DFT results

When Mg2ZnN2 [P21/m] is calculated with r²SCANh, the average volume per atom is 11 Å^3/atom.

When NpCl₄ [I4₁/amd] is calculated with DFT-r2SCAN, the G is 16 GPa and the Young's modulus is 42 GPa.